Simulation summary

[PBEsol] a single Cu adatom at an A step (with a square microfacet) of Cu(111) (remark: the same calculation in r2SCAN+rVV10 missed its lab check on metal adatoms): adsorption energy at the step foot, relative to the free atom (negative = bound) = -3.775 eV
[RPBE] single Ir adatom at an Ru-substituted B-type step of Ir(111), with every second edge atom replaced by Ru (remark: the same calculation in r2SCAN+rVV10 missed its lab check on metal adatoms; the added element's arrangement is assumed): adsorption energy at the step foot, relative to the free atom (negative = bound) = -5.727 eV
[PBEsol] a single Rh adatom at an A step (with a square microfacet), with Ti in every second site of its edge, of Rh(111) (remark: the same calculation in r2SCAN+rVV10 missed its lab check on metal adatoms; the added element's arrangement is assumed): adsorption energy at the step foot, relative to the free atom (negative = bound) = -6.483 eV
[r²SCAN+rVV10] one Cu adatom at the triangular-microfaceted B step of the Ru(0001) surface (remark: this method missed its lab check on metal adatoms; the slab's magnetism may be an artefact): adsorption energy at the step foot, relative to the free atom (negative = bound) = -4.159 eV
[PBEsol] a single Mo adatom at a close-packed step, with Ta in every second site of its edge, of Mo(110) (remark: the same calculation in r2SCAN+rVV10 missed its lab check on metal adatoms; the added element's arrangement is assumed): adsorption energy at the step foot, relative to the free atom (negative = bound) = -6.648 eV
[PBEsol] single adatom of Al at a step of type A (square microfacet) on Pt(111) (remark: the same calculation in r2SCAN+rVV10 missed its lab check on metal adatoms): adsorption energy at the step foot, relative to the free atom (negative = bound) = -6.332 eV